Calculated properties

elementary step CH<sub>3</sub>NC(CH<sub>3</sub>)NC* + O* → CH<sub>2</sub>NC(CH<sub>3</sub>)NC* + OH* on Ru(0001) by RPBE//rev-vdW-DF2 (remark: not checked against measurements) -> reaction energy relative to isolated adsorbed species, without coadsorbate interactions 0.48 eV